When hexagonal Ag3Cu3Pa4Ta2N12 in P-62m, no. 189 is calculated with HSE06, the magnetic moment per atom is 0.00 μB/atom. When rhombohedral Mg3Sn2 in R-3c, no. 167 is calculated with r2SCAN, the magnetic moment per atom is 0.00 μB/atom. We ran r2SCAN on monoclinic LiAlTiSe4 in P2/m, no. 10 and found that its magnetic moment per atom is 0.00 μB/atom. When garnet-type Li3Nd3Te2O12 is calculated with r2SCAN (remark: 4f moments left out), the magnetic moment per atom is 0.00 μB/atom. When orthorhombic GdFeNi2Cu2 in Cmmm, no. 65 is calculated with r2SCAN, the magnetic moment per atom is 0.66 μB/atom. We ran r²SCAN+rVV10 on Pb7GeTe8 in Fm-3m and found that its magnetic moment per atom is 0.00 μB/atom. We ran r2SCAN on Si41C39 in P-4 and found that its magnetic moment per atom is 0.00 μB/atom. When Sr4Ga11Ge12 in Pm-3n is calculated with r2SCAN, the magnetic moment per atom is 0.00 μB/atom. When hexagonal LaY3Rh3PtSbTe3 in P6_3mc, no. 186 is calculated with r²SCAN+rVV10, the magnetic moment per atom is 0.00 μB/atom. When tetragonal Ta3Mn in P4/mmm, no. 123 is calculated with r2SCAN, the magnetic moment per atom is 0.00 μB/atom. When hexagonal Mg2HfB6 in P6/mmm, no. 191 is calculated with r²SCAN+rVV10, the magnetic moment per atom is 0.00 μB/atom. When monoclinic Ge5S18 in P2, no. 3 is calculated with optB86b-vdW, the magnetic moment per atom is 0.00 μB/atom. When triclinic LiCu4B9C12N9I5 in P1, no. 1 is calculated with r²SCAN+rVV10, the magnetic moment per atom is 0.00 μB/atom. We ran HSE06 on rhombohedral Cd2TiNbO6 in R-3, no. 148 and found that its magnetic moment per atom is 0.00 μB/atom. When cubic ScZr3N4 in Pm-3m, no. 221 is calculated with r2SCAN, the magnetic moment per atom is 0.00 μB/atom. We ran r2SCAN on monoclinic Ti7O8N3 in C2/m, no. 12 and found that its magnetic moment per atom is 0.00 μB/atom. When Bi2Se2S in P-3m1 is calculated with r2SCAN, the magnetic moment per atom is 0.00 μB/atom. When monoclinic RaIn4S7 in Pc, no. 7 is calculated with r2SCAN, the magnetic moment per atom is 0.00 μB/atom. We ran r2SCAN on orthorhombic SiAs2 in Pbam and found that its magnetic moment per atom is 0.00 μB/atom. When tetragonal BiSc4Si2O4 in I4/mmm, no. 139 is calculated with r2SCAN, the magnetic moment per atom is 0.00 μB/atom. When monoclinic ordered LaIn0.5Ga0.5O3 in P2_1/c, no. 14 is calculated with HSE06, the magnetic moment per atom is 0.00 μB/atom. When In7SnO12 in R-3 is calculated with r2SCAN, the magnetic moment per atom is 0.00 μB/atom. When rhombohedral Ba4Bi3CdO12 in R-3c, no. 167 is calculated with r2SCAN, the magnetic moment per atom is 0.00 μB/atom. When orthorhombic TaTcSi in Pnma, no. 62 is calculated with r2SCAN, the magnetic moment per atom is 0.00 μB/atom. We ran r²SCAN0 on trigonal Ba2HgF6 in P-3m1, no. 164 and found that its magnetic moment per atom is 0.00 μB/atom. We ran r2SCAN on orthorhombic Mn2FeCo3AlSi in Pmm2, no. 25 and found that its magnetic moment per atom is 1.00 μB/atom. When tetragonal ordered Hg0.5Zn0.5SiAs2 in I-42m, no. 121 is calculated with r2SCAN, the magnetic moment per atom is 0.00 μB/atom. We ran r2SCAN on tetragonal LaAgOTe in P4/mmm, no. 123 and found that its magnetic moment per atom is 0.00 μB/atom. We ran r2SCAN on hexagonal TaFe6Ge6 in P6/mmm, no. 191 and found that its magnetic moment per atom is 0.00 μB/atom. We ran r²SCANh on SrCaAuBi in P4/nmm and found that its magnetic moment per atom is 0.00 μB/atom. When monoclinic Ba(IO3)2·H2O in C2/c, no. 15 is calculated with r²SCAN+rVV10, the magnetic moment per atom is 0.00 μB/atom. When trigonal LiGa3SnP4 in P3m1, no. 156 is calculated with r²SCAN+rVV10, the magnetic moment per atom is 0.00 μB/atom.